{"formula": "Au3Rb2CsAs2", "sg": "R-3m", "xc": "GW (G0W0@r2SCAN)", "calculated band gap [eV]": 1.86}
{"formula": "BiIn", "sg": "P4/nmm", "case": "strained +0.75% in shear between [100] and [001]", "xc": "HSE06", "calculated band gap [eV]": 0.00}
{"formula": "Y2O2Te", "sg": "I4/mmm", "xc": "HSE06", "calculated band gap [eV]": 1.65}
{"formula": "B3N2As", "sg": "P3m1", "xc": "HISS", "calculated band gap [eV]": 0.00}
{"formula": "Al5N2As3", "sg": "R3m", "xc": "r2SCAN-L", "calculated band gap [eV]": 0.00}
{"formula": "Zn2STe", "sg": "R3m", "xc": "rMGGAC", "calculated band gap [eV]": 1.36, "experiment": "ZnS0.5Te0.5 (alloy): band gap 2.36 eV"}
{"formula": "BAlAs2", "sg": "Pmm2", "case": "+3% equibiaxial strain in (001), other strain components zero", "xc": "DD-RSH-CAM", "calculated band gap [eV]": 0.98}
{"formula": "Ag2B", "sg": "P-3m1", "xc": "HSE06", "calculated band gap [eV]": 0.00}
{"formula": "Sn7S5Se2", "sg": "R-3m", "xc": "PBEsol", "calculated band gap [eV]": 0.00}
{"formula": "Y2Ba3S6", "sg": "I4/mmm", "xc": "r2SCAN+D3(BJ)", "calculated band gap [eV]": 1.99}
{"formula": "VHf2S3Se3", "sg": "P3m1", "xc": "HISS", "calculated band gap [eV]": 0.00}
{"formula": "hexagonal BN", "xc": "GFN1-xTB (tight binding)", "calculated band gap [eV]": 4.03, "experiment": "band gap 5.8 eV (hexagonal, 298 K)"}
{"formula": "TiMoAu", "sg": "P4/nmm", "case": "on the lattice of TiNbAu", "xc": "HISS+SOC", "calculated band gap [eV]": 0.00}
{"formula": "Au2CaTe2", "sg": "P-3m1", "case": "using the SrAu2Te2 cell parameters", "xc": "optB88-vdW", "calculated band gap [eV]": 0.00}
{"formula": "Cu2SrTe2", "sg": "I4/mmm", "case": "uniaxial strain ∥ [100]: +1.2%", "xc": "HSE06", "calculated band gap [eV]": 1.13}
{"formula": "rock-salt SrO", "sg": "Fm-3m", "xc": "LDA", "calculated band gap [eV]": 3.15, "experiment": "band gap 5.77 eV"}